DFT results

Task: estimate the TASK result for a Ga-for-Zn substitution (3-fold site) in Ca$_3$RhZn$_3$ [#2] (1/12 substitution).
Answer: density of states within about 0.4 eV of the Fermi level 0.511 states/eV per atom

Task: estimate the r²SCAN+SOC result for Ta$_4$Pt$_4$AlIn$_3$ [#215].
Answer: mean electron effective mass 0.29 m_e